* MnHfF6 (Fm-3m): r2SCAN atomic volume 17.3 Å3/atom
* lanthanum lutetium oxide (C2/m): HSE06 atomic volume 14.7 Å3/atom